crystal & symmetry & method & DOS within ~0.2 eV of E$_{F}$ [states/eV per atom] & average electron speed at the Fermi level [10⁵ m/s] \\
\hline
tetragonal V$_{2}$In intermetallic & I4/mmm, no. 139 & vdW-DF3-opt1 & 0.706 & 3.462 \\